Simulation summary

| compound | theory | remark | shortest interfacial Nb–Si bond, adsorbate Nb to surface Si [angstrom] | shortest bond between an Nb atom of the adsorbate and an Nb atom of the surface [angstrom] | shortest interfacial C–Si bond, adsorbate C to surface Si [angstrom] | shortest interfacial C–Nb bond, adsorbate C to surface Nb [angstrom] | shortest interfacial O–Nb bond, adsorbate O to surface Nb [angstrom] | largest Nb-C bond length inside the adsorbate [angstrom] |
|---|---|---|---|---|---|---|---|---|
| NbCp(CO)4 adsorbed on Si-terminated NbSi2(10-12) | rev-vdW-DF2 | some starts fell apart, so it may be short-lived | 2.79 | 3.35 | 1.92 | 2.07 | 2.25 | 2.67 |